At the r2SCAN+SOC level, In substituting for Zn (In_Zn) (site 3 of 3) in Ca2Zn4Ga3Si (P-4m2) (1 in 12) (remark: doubtful: it includes the strain energy of another functional's geometry) shows a substitution energy of 0.42 eV.